| formula | space group | system | theory | remark | result |
|---|---|---|---|---|---|
| SiC | F-43m | Si on C's site at the antiphase boundary on (110), after sliding sideways from the ideal structure, charge 0 | HSE06 on r²SCAN geometries | not checked against measurements; the reference site may not be converged | segregation energy at the site closest to the fault plane (negative = bound) -2.564 eV |
| hexagonal TaSi₂ | P6₂22 | W on Ta's site at the stacking fault on (0001), rigid-body shift (1/6)[21̄1̄0] | RPBE on r²SCAN geometries | not checked against measurements | segregation energy at the site closest to the fault plane (negative = bound) 0.011 eV; segregation energy at the lowest-energy site near the fault (negative = bound) -0.071 eV |
| hexagonal Ru | P6₃/mmc | Ti on Ru's site at the I2 stacking fault on (0001) | DFT-r2SCAN | not checked against measurements | segregation energy at the site closest to the fault plane (negative = bound) -0.259 eV |
| hexagonal Hf | P6₃/mmc | Ta on Hf's site at the I2 stacking fault on (0001) | PBEsol on r²SCAN geometries | not checked against measurements | segregation energy at the site closest to the fault plane (negative = bound) -0.162 eV |
| hexagonal Si | P6₃/mmc | Ga on Si's site at the I3 (T2) stacking fault on (0001), in the q = -1 charge state | PBEsol on rescaled r²SCAN geometries (VASP) | not checked against measurements | segregation energy at the site closest to the fault plane (negative = bound) 0.006 eV |
| cubic GaAs | F4̄3m | interstitial Li at the intrinsic stacking fault on (111), in the q = +1 charge state | HSE06 on r²SCAN geometries (VASP) | not checked against measurements; a relaxation didn't converge; uncertain by about 0.005 eV from the potential step across the fault | minimum segregation energy over sites in the planar fault, for the side of the polar fault on which the defect has the lower energy, negative if bound to the fault -0.020 eV |
| Ru-substituted IrSi(011) (Si-terminated, one Si → Ru, site depth 2.7 Å) | - | lattice parameters b < a < c | r²SCAN+rVV10 on rescaled rev-vdW-DF2 geometries | the same calculation in rev-vdW-DF2 missed its lab check on pure metals; a whole plane shifted sideways, so it may depend on the slab's size; reference state: a whole plane shifted sideways, so it may depend on the slab's size | segregation energy E_seg with respect to the same type of site at a depth of 4.5 Å (negative if this site is favoured) 0.36 eV |
| hexagonal Os | P6₃/mmc | Si on Os's site at the I2 stacking fault on (0001) | PBEsol on r²SCAN geometries | not checked against measurements; the reference site may not be converged | segregation energy at the site closest to the fault plane (negative = bound) -0.427 eV |
| Re | P63/mmc | Sc on Re's site at the I2 stacking fault on (0001) | DFT-r2SCAN | not checked against measurements | segregation energy at the site closest to the fault plane (negative = bound) -0.741 eV |
| cubic GaSb | F4̄3m | interstitial Cu at the coherent twin boundary on (111), rotational twin, charge state +1 | PBEsol on r²SCAN geometries | not checked against measurements | minimum segregation energy over sites in the planar fault, for the side of the polar fault on which the defect has the lower energy, negative if bound to the fault -0.059 eV |
| AlN | P63mc | Zn on Al's site at the I1 stacking fault on (0001), charge -1 | DFT-r2SCAN | not checked against measurements | dopant segregation energy at the site closest to the fault plane, taken from the side of the polar fault with the lower dopant energy, negative values meaning segregation is favored 0.173 eV; dopant segregation energy at the most favorable site near the fault, taken from the side of the polar fault with the lower dopant energy, negative values meaning segregation is favored -0.025 eV |
| Al in place of one Rh atom 0.2 Å below the Al/Rh-terminated RhAl(110) surface | - | - | RPBE on rescaled rev-vdW-DF2 geometries | the same calculation in rev-vdW-DF2 missed its lab check on pure metals; reference state: run without spin, though it may be magnetic | segregation energy E_seg with respect to the same type of site at a depth of 4.3 Å (negative if this site is favoured) -1.47 eV |
| cubic W | Im3̄m | Bi on W's site at the top of the slip by 1/2[1-11] on (110) | PBEsol on r²SCAN geometries | not checked against measurements | segregation energy at the site closest to the fault plane (negative = bound) -1.366 eV |
| InP | F-43m | Cd on In's site at the intrinsic stacking fault on (111), charge -1 | PBEsol on rescaled r²SCAN geometries (VASP) | not checked against measurements; uncertain by about 0.005 eV from the potential step across the fault | dopant segregation energy at the site closest to the fault plane, taken from the side of the polar fault with the lower dopant energy, negative values meaning segregation is favored 0.028 eV; dopant segregation energy at the most favorable site near the fault, taken from the side of the polar fault with the lower dopant energy, negative values meaning segregation is favored 0.007 eV |
| cubic Ag | Fm3̄m | Ta on Ag's site at the intrinsic stacking fault on (111) | DFT-r2SCAN | not checked against measurements | segregation energy at the site closest to the fault plane (negative = bound) 0.069 eV; segregation energy at the lowest-energy site near the fault (negative = bound) 0.009 eV |
| cubic Cu | Fm3̄m | Cd on Cu's site at the extrinsic stacking fault on (111) | DFT-r2SCAN | not checked against measurements | segregation energy at the site closest to the fault plane (negative = bound) -0.027 eV; segregation energy at the lowest-energy site near the fault (negative = bound) -0.030 eV |